Calculated properties

With r2SCAN, we obtain for the Mössbauer signal from 197Au nuclei in Mg4AuBi (space group P4/mmm, No. 123) a gold quadrupole splitting Δ of -1.64 mm/s, an Au-site Vzz of -15.5 ×10²¹ V/m² and a quadrupole asymmetry parameter for gold of 0.00.

Calculations on the Mössbauer signal from 197Au nuclei in CaAuIn (space group P-6m2, No. 187) with r2SCAN yield a gold quadrupole splitting Δ of 3.77 mm/s, an Au-site Vzz of 35.5 ×10²¹ V/m² and a quadrupole asymmetry parameter for gold of 0.00.

Calculations on the Mössbauer signal from 197Au nuclei in Y6Au2TeSe3 (space group C2/m, No. 12) with r2SCAN+rVV10 yield a gold quadrupole splitting Δ of -2.95 mm/s, an Au-site Vzz of -26.4 ×10²¹ V/m² and a quadrupole asymmetry parameter for gold of 0.56.

With r2SCAN, we obtain for the Mössbauer signal from 193Ir nuclei in Sr2Ir2Zn3 (space group C2/m, No. 12) an iridium quadrupole splitting Δ of 4.06 mm/s, an Ir-site Vzz of 25.1 ×10²¹ V/m² and a quadrupole asymmetry parameter for iridium of 0.56.